DFT results

## Li₂HgSiSe₃Te (space group #8)
DFT-PBEsol results
bulk modulus B0: 35 GPa

## Ta₂VN₃ (space group #46)
PET-OMat-S (machine-learned potential) results
bulk modulus B0: 298 GPa